Computed values

| formula | space group | system | functional | remark | result |
|---|---|---|---|---|---|
| HfNi<sub>2</sub>Te<sub>3</sub> | No. 12 | - | DFT-LDA | - | density of states within about 0.4 eV of the Fermi level 0.825 states/eV per atom |
| Pt<sub>3</sub>Pd<sub>4</sub>Au | No. 12 | neutral Pd-on-Au antisite (Pd<sub>Au</sub>), 32-atom cell, from the pure elements | r²SCAN+SOC | doubtful: it includes the strain energy of another functional's geometry | formation energy 0.07 eV |
| Mo<sub>3</sub>N<sub>2</sub> (10-11) surface | No. 167 | 6.2 Å film | r2SCAN meta-GGA | - | density of states within about 0.2 eV of the Fermi level 0.604 states/eV per atom |
| YTi2Ni9 | R-3m | - | r2SCAN meta-GGA | - | elastic constant C33 328.3 GPa; elastic constant C44 64.02 GPa; Poisson's ratio (Hill average) 0.320; longitudinal speed of sound in a polycrystal 6.057 km/s; transverse speed of sound in a polycrystal 3.116 km/s; elastic Debye temperature 446.2 K |
| MnNiAl<sub>2</sub> | No. 123 | - | DFT (PBEsol) | - | density of states within about 0.4 eV of the Fermi level 0.492 states/eV per atom; spin polarisation near the Fermi level -24.40 %; largest spin moment on one atom 2.093 μB; magnetocrystalline anisotropy (positive for an easy axis) 0.103 meV/atom; magnetocrystalline anisotropy per volume (positive for an easy axis) 1.356 MJ/m³; orbital moment of the most magnetic element 0.025 μB |
| TaPd<sub>6</sub>Te | No. 123 | neutral C at an interstitial site (C<sub>i</sub>), 32-atom cell | DFT (PBEsol) | - | density of states within about 0.4 eV of the Fermi level 0.517 states/eV per atom |
| Ca<sub>5</sub>Ir<sub>3</sub>O<sub>12</sub> | No. 189 | C atom occupying an O lattice site (C<sub>O</sub>) (4-fold site), 1 in 24 | r2SCAN meta-GGA | - | substitution energy 4.12 eV |
| Zr<sub>5</sub>N<sub>5</sub>O<sub>2</sub> | No. 12 | neutral native N interstitial (N<sub>i</sub>), 36-atom cell, from the pure elements | r²SCAN+D3(BJ)-ATM | - | formation energy 2.21 eV |
| Li<sub>2</sub>Ba<sub>2</sub>ZrS<sub>5</sub> | No. 12 | Pt atom occupying a Li lattice site (Pt<sub>Li</sub>), 1 in 6 | DFT (PBEsol) | - | substitution energy 2.78 eV |
| Pt<sub>2</sub>Au (110) surface | No. 139 | 5.9 Å film | HSE06 hybrid DFT | - | calculated band gap 0.00 eV |
| Ti<sub>3</sub>VC<sub>2</sub> | No. 194 | neutral N at an interstitial site (N<sub>i</sub>), 48-atom cell | DFT (PBEsol) | doubtful: the cells may differ in a second way, such as a distortion that only some of them made, so their differences needn't come from the stated change | density of states within about 0.4 eV of the Fermi level 0.664 states/eV per atom |
| SrYAuSe<sub>3</sub> | No. 11 | - | DFT-LDA | doubtful: it includes the strain energy of another functional's geometry | formation energy -1.50 eV/atom |